Calculated properties

vdW-DF-cx predicts that Zn$_{2}$NI in Pnma, No. 62 has an energy of formation of -0.28 eV/atom.

r²SCAN gives MnRhBe$_{2}$ in Fm-3m, No. 225 a bulk modulus of 176 GPa.

r²SCAN gives K$_{3}$RhO$_{2}$ in Pnma, No. 62 a net moment of 0.00 μB/atom.

r²SCAN+rVV10 predicts that YCrNbO$_{7}$ in P-1, No. 2 (spin polarisation off) has a computed band gap of 2.70 eV.

r²SCAN gives ordered Sn$_{0.5}$Ge$_{0.25}$Si$_{0.25}$ in C2/c, No. 15 an energy of formation of 0.04 eV/atom.

r²SCAN predicts that the (001) surface of VMn4H5 in I4/m has a work function of 4.07 eV.

r²SCAN gives TaFeSi in Pnma, No. 62 (spin polarisation off) a bulk modulus of 251 GPa.

r²SCAN+U predicts that Ac$_{4}$NiMn$_{3}$O$_{12}$ in I4$_{1}$/a, No. 88 has a density of 8.88 g/cm³, an energy above competing phases of 0 meV/atom and a states at Fermi level of 0.04 per eV per atom.